Calculated properties

Formula, Case, Method, Result
InSb, "(110)-oriented film, roughly 12 angstroms thick", GGA-PBE, valence band maximum below the vacuum level 4.51 eV
wolframite-type ZnWO4, "N_{O} (2-fold site), 1 out of 16", GGA-PBEsol, total spin magnetic moment of the cell 1 μB; max. atomic spin moment m_s 0.452 μB